## VMgB4 (Pmmm, no. 47), non-spin-polarized
DFT (r2SCAN) results
calculated electronic band gap: 0.00 eV

## FeZn2O3 (Cmc2_1, no. 36)
r2SCAN+U results
heat of formation: -1.59 eV per atom

## Ba2ZnH6 (C2)
DFT (r2SCAN) results
calculated electronic band gap: 2.84 eV

## LaGa2H (P3m1)
DFT-PBE results
volumetric mass density: 6.42 g/cm3
decomposition energy (negative if stable): -7 meV/atom
atomisation energy per atom: 3.54 eV per atom
electronic density of states at the Fermi level N(E_F): 0.05 per eV per atom

## PtNi5Ti2 (I4/mmm, no. 139)
DFT-PBE results
heat of formation: -0.55 eV per atom

## BeCuAs (F-43m, no. 216)
hybrid DFT (HSE06) results
calculated minimum direct band gap: 1.98 eV

## YCoP (I41md), no spin
DFT (r2SCAN) results
volumetric mass density: 5.96 g/cm3
atomisation energy per atom: 5.16 eV per atom
electronic density of states at the Fermi level N(E_F): 0.799 per eV per atom

## thortveitite-type Sc2Ge2O7
DFT-PBE results
volumetric mass density: 4.08 g/cm3
decomposition energy (negative if stable): 0 meV/atom
atomisation energy per atom: 5.93 eV per atom